Computed values

Task: estimate the DFT (r2SCAN) result for the carbon-yttrium pair (C_O–Y_Zr) in monoclinic zirconia (P2_1/c, no. 14) (O site (3 × Zr, 2.05–2.16 Å), q = +3) (remark: such values missed their lab check, which had only other elements).
Answer: initial-state chemical shift of the zirconium 3d binding energy for one atom 2.5 Å from the centre of the defect, referenced to the perfect lattice 0.44 eV, initial-state chemical shift of the zirconium 3d binding energy for one atom 3.0 Å from the centre of the defect, referenced to the perfect lattice 0.56 eV and initial-state chemical shift of the zirconium 3d binding energy for one atom 3.4 Å from the centre of the defect, referenced to the perfect lattice 0.78 eV

Q: What does DFT (r2SCAN) give for the gallium-tantalum pair (Ga_Hf–Ta_Hf) in ordered Hf0.5Zr0.5O2 (Pc, no. 7) (polar orthorhombic phase, alternating Hf/Zr (001) layers, charge state -2) (remark: such values missed their lab check, which had only other elements)?
A: The initial-state chemical shift of the zirconium 3d binding energy for one atom 2.8 Å from the centre of the defect, referenced to the perfect lattice is -0.36 eV, the initial-state chemical shift of the zirconium 3d binding energy for one atom 3.0 Å from the centre of the defect, referenced to the perfect lattice is -0.41 eV, the initial-state chemical shift of the hafnium 4f binding energy for one atom 4.2 Å from the centre of the defect, referenced to the perfect lattice is -0.58 eV, the initial-state chemical shift of the zirconium 3d binding energy for one atom 4.8 Å from the centre of the defect, referenced to the perfect lattice is -0.40 eV and the initial-state chemical shift of the zirconium 3d binding energy for one atom 5.1 Å from the centre of the defect, referenced to the perfect lattice is -0.46 eV.